Simulation summary

PbFe2TiO6 (space group R3) / AM05 (remark: doubtful: it includes the strain energy of another functional's geometry) / energy of formation -1.6 eV/atom
ordered ScCl$_{1.5}$Br$_{1.5}$ (space group R3) / r²SCAN+D3(BJ) (remark: doubtful: it includes the strain energy of another functional's geometry) / energy of formation -2.3 eV/atom
GdBeKF$_6$ (space group P2$_1$/m) / PBE+U / energy of formation -3.9 eV/atom
ordered In0.5Ga0.25Al0.25N (space group I-4, tetragonal) / MACE-MPA-0 (machine-learned potential) / energy of formation -0.5 eV/atom